Computed values

According to r2SCAN meta-GGA, Nb14InSn in Cmmm has a mean Bader charge (Nb) of 0.11 e, a mean Bader charge (In) of -0.66 e and a mean Bader charge (Sn) of -0.89 e. According to r2SCAN meta-GGA, monoclinic RbAg<sub>3</sub>S<sub>2</sub> in C2/m has a mean Bader charge (Rb) of 0.82 e, a mean Bader charge (Ag) of 0.30 e and a mean Bader charge (S) of -0.86 e. According to r2SCAN meta-GGA, Sr6PN2F3 in C2/m has a nearest neighbours (Sr–F) of 2.51 Å, a nearest neighbours (Sr–N) of 2.60 Å and a nearest neighbours (Sr–P) of 2.92 Å. According to r2SCAN+rVV10, Cl6 K2 Na1 Sb1 in P21/c has a mean electron mass of 1.20 m_e. At the r2SCAN meta-GGA level, monoclinic Mo<sub>2</sub>Co<sub>3</sub>Rh<sub>3</sub> in Pm shows a resistivity times mean free path along worst axis of 25.1 ×10⁻¹⁶ Ω m². At the r2SCAN meta-GGA level, Ni14RuCu in Amm2 shows a volume of 10.8 Å³/atom. According to r2SCAN+rVV10, tetragonal Al<sub>2</sub>Se<sub>3</sub> in I4<sub>1</sub>md has a bulk modulus of 30 GPa. At the r2SCAN meta-GGA level, tetragonal W<sub>2</sub>Ir<sub>9</sub>Pt in P4/mmm shows an electrons per atom (filled shells, W 5d) of 4.8, a band centre from the Fermi level (filled shells, W 5d) of -4.06 eV, an electrons per atom (filled shells, Ir 5d) of 7.8, a band centre from the Fermi level (filled shells, Ir 5d) of -3.82 eV, an electrons per atom (filled shells, Pt 5d) of 8.9 and a band centre from the Fermi level (filled shells, Pt 5d) of -3.79 eV. According to r2SCAN+SOC, monoclinic Na<sub>2</sub>TiSe<sub>3</sub> in C2/m has a valence spin splitting of 0.00 meV, a valence spin splitting coefficient α of 0.00 eV Å, a conduction spin splitting of 0.00 meV and a conduction spin splitting coefficient α of 0.00 eV Å. According to r2SCAN meta-GGA, hexagonal Ga<sub>2</sub>O<sub>3</sub> in P6<sub>3</sub>/mmc has a mean Bader basin volume (Ga) of 7.5 Å³ and a mean Bader basin volume (O) of 12.0 Å³. At the r2SCAN+U+rVV10 level, rhombohedral Mn<sub>3</sub>SnBr<sub>8</sub> in R-3m shows a distance to the next valence band of its spin of 0.06 eV. At the r2SCAN meta-GGA level, Ir-193 Moessbauer spectrometry of cubic Sr<sub>2</sub>Ca<sub>6</sub>IrAu in Fm-3m shows an isomer shift against Ir metal (Ir) of 2.72 mm/s and a quadrupole splitting (Ir) of 0.00 mm/s.